DFT results

## Ba2PtAuAl4, film, in (010) orientation,, ~8 Å thick, indexed on the ordered crystal's axes, outermost Al replaced by Sn
HISS+SOC results
remark: doubtful: this k-mesh is coarse for a metal
work function φ: 3.9 eV

## Pd3Ge4 (R-3m)
r2SCAN meta-GGA results
formation energy from the elements: -0.2 eV atom⁻¹

## ordered Ba2.5Ca0.5Mg2 (P4/mmm)
r2SCAN meta-GGA results
formation energy from the elements: 0.0 eV atom⁻¹

## SrCoGe2 (R-3m), V_Ge^{×}, 32 atoms per supercell, pure elements as reference
r2SCAN meta-GGA results
E_f: 1.5 eV